DFT results

Formula	Space group	Case	Method	Remark	Result
Ca5VO6	C2/m	-	r2SCAN+D3(BJ)	not the ground state	highest spin magnetic moment among all atomic sites 2.408 μ_B
AgCN4H4	P-1	neutral hydrogen self-interstitial (H_i), 40-atom host supercell	HSE06+D3(BJ)	doubtful: differences from other cells or methods may come from unequal k-meshes, smearings or other settings	highest spin magnetic moment among all atomic sites 0.238 μ_B
GdLuO3	Pnma	(001) surface, film thickness 11.2 Å	HISS	-	highest spin magnetic moment among all atomic sites 6.933 μ_B
KCr3O8	P-1	-	PBEsol	doubtful: it relaxed to a cell whose proportions differ from the given one's by over 8%	highest spin magnetic moment among all atomic sites 2.125 μ_B
Cs2MnBr6	-	film, in (111) orientation,, ~12 Å thick, indexed on the ordered crystal's axes	r2SCAN	-	highest spin magnetic moment among all atomic sites 3.258 μ_B
Hf3VS2Se6	Cm	-	HISS	-	highest spin magnetic moment among all atomic sites 1.875 μ_B
VTe2	R3m	nanosheet, 4L	r2SCAN+rVV10	-	highest spin magnetic moment among all atomic sites 1.239 μ_B
wolframite-type ScTaO4	P2/c	Mo substituting for Ta, 1 in 4	PBEsol	doubtful: two programs disagree under PBEsol	highest spin magnetic moment among all atomic sites 0.769 μ_B
Mn2InTaO6	R3	-	vdW-DF-C09	-	highest spin magnetic moment among all atomic sites 4.450 μ_B
TaCrN	P31m	(10-10) surface, film thickness 4.4 Å	r2SCAN	doubtful	highest spin magnetic moment among all atomic sites 2.535 μ_B
CrBr2	P42/mnm	(001) surface, film thickness 9.4 Å	vdW-DF-cx	-	highest spin magnetic moment among all atomic sites 4.057 μ_B
MgV2HfO6	R3	-	r2SCAN-L	-	highest spin magnetic moment among all atomic sites 1.858 μ_B
Cu2CoBr4	I-42m	(101) surface, film thickness 14.8 Å	HSE06	-	highest spin magnetic moment among all atomic sites 2.651 μ_B
Cu2CoGeS4	I-42m	-	r2SCAN	not the ground state	highest spin magnetic moment among all atomic sites 2.324 μ_B
Na3Ce2C4O12F	P63/mmc	-	r2SCAN	-	highest spin magnetic moment among all atomic sites 0.973 μ_B
Ag2CrGaF8	Cmmm	(010) surface, film thickness 3.8 Å	PBEsol	-	highest spin magnetic moment among all atomic sites 2.506 μ_B
CaH2PbO2Br2	Cm	substitutional nitrogen impurity at the oxygen site (NO) (3-fold site), 1 of 8 replaced	r2SCAN	doubtful: the result may have an error that comes from the set-up or the analysis	highest spin magnetic moment among all atomic sites 0.229 μ_B
AgNiSO4F	P-1	-	r2SCAN+rVV10	-	highest spin magnetic moment among all atomic sites 1.720 μ_B
Ga2Al4As5Sb	R3	substitutional germanium impurity at the aluminum site (GeAl) (next to 4 As), 1 of 16 replaced	CAM-B3LYP	-	highest spin magnetic moment among all atomic sites 0.096 μ_B
montebrasite (LiHAlPO5)	-	neutral aluminum vacancy (VAl) (site 1 of 2), 36-atom host supercell	r2SCAN+rVV10	doubtful: differences from other cells or methods may come from unequal k-meshes, smearings or other settings	highest spin magnetic moment among all atomic sites 0.371 μ_B
Ba2CuSi2O7	C2/c	-	PBEsol	-	highest spin magnetic moment among all atomic sites 0.601 μ_B
BaPdNiO4	Imma	-	PBEsol+SOC	-	highest spin magnetic moment among all atomic sites 1.442 μ_B; largest absolute orbital contribution to an atom's magnetic moment 0.118 μ_B
zircon-type TbVO4	-	(100) surface, film thickness 10.7 Å	r2SCAN	-	highest spin magnetic moment among all atomic sites 5.841 μ_B
SrRhF6	R-3m	(11-20) surface, 10.8 Å film	HISS	-	highest spin magnetic moment among all atomic sites 0.727 μ_B